Compound	Space group	Method	Mean atomic volume [Å³ per atom]
SnGe4Te5	Immm	r2SCAN+rVV10	27.3